DFT results

According to HSE06, an N vacancy near the pseudomorphic Al₀.₂₅Ga₀.₇₅N/GaN(0001) interface (0.9 Å into GaN from interface 2, N-polarity (0001̄) face of GaN touching Al₀.₂₅Ga₀.₇₅N, 1 bonds to Al and 3 to Ga) (remark: one site in one model; a metastable level; this method missed its lab check) has a Franck–Condon (vertical) charge transition level, +2 → +1, above the GaN valence band edge of 1.42 eV, a lattice relaxation energy following the vertical +2 → +1 transition of 0.98 eV, a Franck–Condon (vertical) charge transition level, +1 → +2, above the GaN valence band edge of -0.35 eV, a lattice relaxation energy following the vertical +1 → +2 transition of 0.79 eV and a configuration coordinate displacement ΔQ for the +2/+1 transition of 3.4 amu^½ Å.
At the HSE06 ΔSCF on r2SCAN+rVV10 geometries level, fluorinated rutile-type GeO₂(110) with 5.6 F/nm² in on-top sites and 5.6 F/nm² in bridge sites (remark: its lab check passed, but had no case like this; a 3p hole stands in for the 3d one) shows a Ge 3d5/2 core-electron binding energy (CEBE) in the slab interior at ~6 Å depth, referred to vacuum and anchored to one measured line of 40.03 eV.
According to RPBE on rescaled r2SCAN geometries, a free-standing (110) slab, 1.05 nm thick, of AlRh (Pm3̄m) (5 atomic layers thick, top surface covered by an ordered chlorine overlayer at 8 atoms nm⁻², T = 300 K, current ∥ [001]) (remark: not checked against measurements; the adsorbed atoms are so close that they probably repel and overlap) has a ballistic Landauer conductance per width of 7.88 G₀/nm, a specific ballistic conductance G_b/A of 0.572 ×10¹⁵ S/m², a per-area ballistic conductance ratio (G/A)/(G/A)_bulk of 1.19, a bulk-normalized conductivity (CRTA, same τ as bulk) of 0.898 and a fraction of the adsorbate-free film's ballistic conductance along the same lattice direction of 0.875.
According to HSE06//r2SCAN+rVV10, the removal of one surface atom as GeH(g) on Si0.5Ge0.5(100)-(2×1), with one H on each dimer atom, after adsorbing 6.5 O per nm² (1.23 nm² cell) (remark: not checked against measurements; a rebuilt layer, which a real surface needn't reach; an upper bound; one random arrangement of the alloy) has a lowest removal energy found among the sites, with any ligands supplied by the surface of 4.59 eV.
At the r2SCAN+rVV10 level, Co grown pseudomorphically on the clean MgO(100) surface (2 ML) shows a workfunction of 3.76 eV, a nearest-neighbor distance from the first layer to substrate O of 2.09 Å, a Bader charge q per atom, first atomic layer of 0.00 e, a top-layer spin magnetic moment per atom (Hirshfeld, absolute value) of 2.05 Bohr magnetons and a top-layer d-band centroid relative to the Fermi energy of -1.96 eV.
According to r2SCAN-D4/SMD//B3LYP-D4 with 12 explicit outer waters, the reaction [NbO(OH)₄(H₂O)]⁻ + C₂H₄O₂ ⇌ [NbO(C₂H₃O₂)(OH)₃(H₂O)]⁻ + H₂O in aqueous solution (ligand, in any protonation state: acetate) (remark: not checked against measurements, and ωB97M-V/SMD's mean absolute error on binding constants is 1.8 log units) has a logarithmic equilibrium constant log K at 25 °C of 3.8.
According to PBEsol, amorphous solid YAl (generated by melt quenching) (remark: even the perfect host changes shape in PBEsol, so it may not keep this structure; a learned potential made the glass) has a min. Al–Al NN distance of 2.51 Å, a minimum Al–Y interatomic distance of 2.84 Å and a min. Y–Y NN distance of 3.07 Å.
At the r2SCAN+rVV10 level, the reaction O-H* + SiMe3(NMe2) → O-SiMe3* + HNMe2 (first ligand exchange) on Ge(100)-(2×1), OH + H on every dimer, non-alternating (all OH on the same side of the dimer row) (1.28 nm² surface cell) shows a new Si-O bond length in the product of 1.66 Å.
According to ωB97X-D3(BJ), gaseous SiBr(NMe2)3⁺ (doublet, cation of: bromotris(dimethylamino)silane) has a lowest spin population (Hirshfeld) on an individual dimethylamide ligand of 0.00 and a highest sum of Hirshfeld atomic spin populations over one dimethylamido ligand of 0.49.
According to detailed balance with unit sticking on r2SCAN+rVV10//rev-vdW-DF2, SiHCl₃ on Si-terminated TaSi₂(101̄2) (remark: the same calculation in rev-vdW-DF2 missed its lab check on binding energies; some starts fell apart, so it may be short-lived) has a log10 of the rate constant for desorption in s⁻¹ at 200 °C of 12.2, a log10 of the rate constant for desorption in s⁻¹ at 300 °C of 12.7 and a log10 of the rate constant for desorption in s⁻¹ at 400 °C of 13.1.
According to rev-vdW-DF2, the reaction AlH(iPr-amd)* → AlH* + iPr-amd* on Cu(111) (iPr-amd: N,N'-diisopropylacetamidinate) (remark: this method missed its lab check; DFT didn't follow the whole path) has an activation energy (E_a) relative to the adsorbed reactant state of 1.58 eV.
At the RPBE//rev-vdW-DF2 level, CCH₂CH₂CCCHCHC(ads) → CCHCH₂CCCHCHC(ads) + H(ads) on the Ru(0001) surface shows an activation energy (E_a) relative to the adsorbed reactant state of 0.67 eV.
At the HSE06 ΔSCF on r2SCAN+rVV10 geometries level, a Cl atom (bonded to Si; one of 2 alike) of intact adsorbed SiCl2 on bare Si(100) in the p(2×2) buckled-dimer reconstruction (surface coverage 0.85 nm⁻²) (remark: its lab check passed, but had no case like this; at best metastable, as a reacted form is lower) shows a Cl 2p3/2 core-level binding energy (CLBE, from the surface's pre-adsorption vacuum level, aligned to one measured peak) of 204.38 eV.
According to scalar-relativistic r2SCAN, an isolated Mg⁰–Al⁰ atom pair (most stable electronic state found) has a highest occupied molecular orbital (HOMO) energy at r = 0.35 Å of -5.25 eV, a highest occupied molecular orbital (HOMO) energy at r = 0.4 Å of -5.61 eV, a highest occupied molecular orbital (HOMO) energy at r = 0.45 Å of -5.94 eV, a highest occupied molecular orbital (HOMO) energy at r = 0.5 Å of -6.37 eV, a highest occupied molecular orbital (HOMO) energy at r = 0.6 Å of -4.92 eV and a highest occupied molecular orbital (HOMO) energy at r = 0.7 Å of -4.81 eV.
According to optB88-vdW//rev-vdW-DF2, chain-C6 adsorbed on Al-terminated γ-TiAl(110) (chain-C6: a chain of bare carbon atoms) (remark: the same calculation in rev-vdW-DF2 missed its lab check) has a ΔE_f [CH₄(g)/H₂(g) reference] of 7.71 eV.
According to scalar-relativistic ωB97M-V, an isolated pair of neutral Ti and Ge atoms (lowest electronic state found, relative to the separate atoms) (remark: not checked against measurements) has an interaction energy ΔE_int at 1.2 Å of 42.15 eV, an interaction energy ΔE_int at 1.3 Å of 26.95 eV, an interaction energy ΔE_int at 1.4 Å of 17.27 eV, an interaction energy ΔE_int at 1.5 Å of 10.87 eV, an interaction energy ΔE_int at 1.6 Å of 6.449 eV and an interaction energy ΔE_int at 1.8 Å of 1.717 eV.